DFT results

Calculations on Y6BiAs2S3 (space group P-1) with vdW-DF3-opt1 yield a density of states within about 0.4 eV of the Fermi energy of 0.353 states/eV per atom.
Calculations on a Cl substitutional on S (site 2 of 2) in Sc₆Se₂S₃ (space group C2/m) (1 in 9) with HISS yield a density of states within about 0.4 eV of the Fermi energy of 0.429 states/eV per atom.
With v2-sregTM, we obtain for TaNb7AsP7 (space group P2) a density of states within about 0.4 eV of the Fermi energy of 0.247 states/eV per atom.
With vdW-DF2, we obtain for Sr₂MgRhO₆ (space group I4/m) (remark: not the ground state) a density of states within about 0.4 eV of the Fermi energy of 0.656 states/eV per atom.
With PBEsol, we obtain for Ni substituting for Ag in Mg4Pt2Ag (space group R-3m) (1 in 4) a density of states within about 0.4 eV of the Fermi energy of 0.357 states/eV per atom.
Calculations on Hg substituting for In in Pd2ZnIn (space group P4/mmm) (1 in 8) with r2SCAN+SOC yield a density of states within about 0.4 eV of the Fermi energy of 0.362 states/eV per atom.
With SOGGA11, we obtain for Mg6Zr3Sc5 (space group Amm2) a density of states within about 0.4 eV of the Fermi energy of 0.913 states/eV per atom.
Calculations on V₅Cr (space group Cmmm) with r2SCAN yield a density of states within about 0.4 eV of the Fermi energy of 1.309 states/eV per atom.
Calculations on an In substitutional on Ti in gamma titanium monoaluminide (1 in 16) with HSE06 yield a density of states within about 0.4 eV of the Fermi energy of 0.550 states/eV per atom.
With HSEsol, we obtain for a Bi substitutional on Sn (site 2 of 3) in CaNb₆Sn₆ (space group P6/mmm) (1 in 18) a density of states within about 0.4 eV of the Fermi energy of 0.326 states/eV per atom.
Calculations on a Ga substitutional on Co in cobalt distannide (space group I4/mcm) (1 in 8) with vdW-DF2 yield a density of states within about 0.4 eV of the Fermi energy of 0.577 states/eV per atom.
Calculations on Sn substituting for Nb (site 2 of 4) in Nb6WIr (space group Amm2) (4.17% Sn) with v2-sregTM yield a density of states within about 0.4 eV of the Fermi energy of 0.688 states/eV per atom.